DFT results

## Hf₂ZrTi₂N₅ in Imm2, No. 44, +1% (001) biaxial strain
PBEsol results
a-axis lattice constant: 3.141 Å
b-axis lattice constant: 4.460 Å
c-axis lattice parameter: 15.46 Å
theoretical density: 9.415 g/cm3
average nearest-neighbor distance ⟨dNN⟩: 2.176 Å
shortest Hf–neighbor distance in the first coordination shell: 2.188 Å

## CdMnS₂ in Cm, No. 8, under uniaxial strain of -2.4% in the [010] direction
PBEsol results
a-axis lattice constant: 6.901 Å
b-axis lattice constant: 3.914 Å
c-axis lattice parameter: 6.573 Å
theoretical density: 4.330 g/cm3
average nearest-neighbor distance ⟨dNN⟩: 2.388 Å
shortest S–neighbor distance in the first coordination shell: 2.351 Å

## Fe3RhCo2 in Pmma, -0.8% uniaxial strain along [001]
PBE results
a-axis lattice constant: 5.826 Å
b-axis lattice constant: 2.903 Å
c-axis lattice parameter: 8.656 Å
theoretical density: 8.808 g/cm3
average nearest-neighbor distance ⟨dNN⟩: 2.483 Å
shortest Co–neighbor distance in the first coordination shell: 2.446 Å

## HgZnSTe in P3m1, No. 156, 3 GPa
PBEsol results
a-axis lattice constant: 4.071 Å
c-axis lattice parameter: 6.992 Å
theoretical density: 7.043 g/cm3
average nearest-neighbor distance ⟨dNN⟩: 2.472 Å
shortest Te–neighbor distance in the first coordination shell: 2.590 Å
distance from tellurium to the furthest atom in its first coordination sphere: 2.726 Å

## ordered W₀.₅Mo₀.₅Te₂ in Pmma, No. 51, under uniaxial strain of -1% in the [001] direction
rVV10 results
a-axis lattice constant: 14.27 Å
b-axis lattice constant: 3.607 Å
c-axis lattice parameter: 6.172 Å
theoretical density: 8.262 g/cm3
average nearest-neighbor distance ⟨dNN⟩: 2.759 Å
shortest Mo–neighbor distance in the first coordination shell: 2.760 Å

## Li4BaMgSi2 in Pmm2, -1.2% biaxial strain in the (100) plane
PBEsol results
a-axis lattice constant: 4.502 Å
b-axis lattice constant: 6.180 Å
c-axis lattice parameter: 5.771 Å
theoretical density: 2.539 g/cm3
average nearest-neighbor distance ⟨dNN⟩: 2.691 Å
shortest Mg–neighbor distance in the first coordination shell: 2.881 Å

## Hf₂Zr in P3̄m1, No. 164, 1 GPa
PBE results
a-axis lattice constant: 3.203 Å
c-axis lattice parameter: 15.25 Å
theoretical density: 10.98 g/cm3
average nearest-neighbor distance ⟨dNN⟩: 3.131 Å
average distance from the Zr site to its 3 nearest neighbors: 3.148 Å

## ErNi₉Al₂ in P4/mmm, No. 123
PBE results
a-axis lattice constant: 3.683 Å
c-axis lattice parameter: 10.71 Å

## Pb₂LaNbO₆ in Pmm2, No. 25
PBEsol results
a-axis lattice constant: 3.957 Å
b-axis lattice constant: 7.949 Å
c-axis lattice parameter: 5.453 Å
theoretical density: 7.185 g/cm3
average nearest-neighbor distance ⟨dNN⟩: 2.078 Å
shortest Pb–neighbor distance in the first coordination shell: 2.297 Å

## Mn6O in P-31m
PBEsol results
a-axis lattice constant: 4.497 Å
c-axis lattice parameter: 3.923 Å
theoretical density: 8.351 g/cm3
average nearest-neighbor distance ⟨dNN⟩: 1.923 Å
shortest O–neighbor distance in the first coordination shell: 1.923 Å
distance from oxygen to the furthest atom in its first coordination sphere: 1.923 Å

## Bi2Sb4Se2Te7 in Cm, -1.5% biaxial strain in the (100) plane
PBE+D3(BJ) results
a-axis lattice constant: 22.39 Å
b-axis lattice constant: 4.192 Å
c-axis lattice parameter: 10.04 Å
theoretical density: 7.128 g/cm3
average nearest-neighbor distance ⟨dNN⟩: 2.967 Å
shortest Sb–neighbor distance in the first coordination shell: 2.813 Å

## Ag₂HgV₂O₇ in P4̄2₁m, No. 113
PBE+U results
a-axis lattice constant: 8.874 Å
c-axis lattice parameter: 5.314 Å

## ZrMoN₂ in R3̄m, No. 166, 10 GPa
r²SCAN results
a-axis lattice constant: 3.165 Å
c-axis lattice parameter: 14.82 Å
theoretical density: 8.341 g/cm3
average nearest-neighbor distance ⟨dNN⟩: 2.204 Å
shortest N–neighbor distance in the first coordination shell: 2.203 Å
distance from nitrogen to the furthest atom in its first coordination sphere: 2.207 Å

## WMoO4 in P-6m2, -1% uniaxial strain along [1-100]
PBE+D3(BJ) results
a-axis lattice constant: 2.798 Å
c-axis lattice parameter: 10.01 Å
theoretical density: 8.354 g/cm3
average nearest-neighbor distance ⟨dNN⟩: 2.029 Å
shortest O–neighbor distance in the first coordination shell: 2.024 Å
distance from oxygen to the furthest atom in its first coordination sphere: 2.044 Å

## Pd₃NiGe₂Si₂ in Pm, No. 6, under uniaxial strain of +0.75% in the [100] direction
PBE results
a-axis lattice constant: 5.639 Å
b-axis lattice constant: 3.498 Å
c-axis lattice parameter: 6.164 Å
theoretical density: 7.911 g/cm3
average nearest-neighbor distance ⟨dNN⟩: 2.429 Å
shortest Ni–neighbor distance in the first coordination shell: 2.404 Å

## TaWS₃Se in P3m1, No. 156
PBE+D3(BJ) results
a-axis lattice constant: 3.256 Å
c-axis lattice parameter: 12.23 Å
theoretical density: 7.983 g/cm3
average nearest-neighbor distance ⟨dNN⟩: 2.458 Å
shortest Ta–neighbor distance in the first coordination shell: 2.442 Å
distance from tantalum to the furthest atom in its first coordination sphere: 2.576 Å

## Co₂PI in P6̄m2, No. 187, 5 GPa
PBE results
a-axis lattice constant: 3.345 Å
c-axis lattice parameter: 6.306 Å
theoretical density: 7.492 g/cm3
average nearest-neighbor distance ⟨dNN⟩: 2.387 Å
shortest P–neighbor distance in the first coordination shell: 2.262 Å
distance from phosphorus to the furthest atom in its first coordination sphere: 2.262 Å

## bayerite H₃AlO₃, -1% (100) biaxial strain
PBE+D3(BJ) results
a-axis lattice constant: 4.738 Å
b-axis lattice constant: 8.572 Å
c-axis lattice parameter: 5.013 Å
theoretical density: 2.622 g/cm3
average nearest-neighbor distance ⟨dNN⟩: 1.111 Å
shortest O–neighbor distance in the first coordination shell: 0.981 Å
experiment: unstrained H3AlO3 (gibbsite, P21/c): density 2.441 g/cm³ (298 K, X-ray density)

## CaZrNi4Ge4 in C2/m, -1% biaxial strain in the (100) plane
PBEsol results
a-axis lattice constant: 10.68 Å
b-axis lattice constant: 3.889 Å
c-axis lattice parameter: 7.788 Å
theoretical density: 7.236 g/cm3
average nearest-neighbor distance ⟨dNN⟩: 2.437 Å
shortest Ge–neighbor distance in the first coordination shell: 2.286 Å

## ordered W₀.₅Mo₀.₅N in P3m1, No. 156, under uniaxial strain of +0.5% in the [112̄0] direction
PBE results
a-axis lattice constant: 2.939 Å
c-axis lattice parameter: 6.348 Å
theoretical density: 10.73 g/cm3
average nearest-neighbor distance ⟨dNN⟩: 1.994 Å
shortest Mo–neighbor distance in the first coordination shell: 2.003 Å
distance from molybdenum to the furthest atom in its first coordination sphere: 2.060 Å

## Li₂NbBiO₆ in R3̄, No. 148
PBE results
a-axis lattice constant: 5.266 Å
c-axis lattice parameter: 14.46 Å
theoretical density: 5.905 g/cm3
average nearest-neighbor distance ⟨dNN⟩: 1.988 Å

## Ga₄Al₃PAs₆ in R3m, No. 160, 6 GPa
PBEsol results
a-axis lattice constant: 3.895 Å
c-axis lattice parameter: 66.76 Å
theoretical density: 4.773 g/cm3
average nearest-neighbor distance ⟨dNN⟩: 2.377 Å
shortest P–neighbor distance in the first coordination shell: 2.319 Å
distance from phosphorus to the furthest atom in its first coordination sphere: 2.356 Å

## TaNb3Co8 in R3m
PBE results
a-axis lattice constant: 4.752 Å
c-axis lattice parameter: 23.27 Å
theoretical density: 10.19 g/cm3
average nearest-neighbor distance ⟨dNN⟩: 2.499 Å
shortest Ta–neighbor distance in the first coordination shell: 2.764 Å
distance from tantalum to the furthest atom in its first coordination sphere: 2.934 Å

## RuCoPdNi in Pmmm, No. 47
PBE results
a-axis lattice constant: 3.538 Å
b-axis lattice constant: 3.775 Å
c-axis lattice parameter: 3.889 Å
theoretical density: 10.39 g/cm3
average nearest-neighbor distance ⟨dNN⟩: 2.587 Å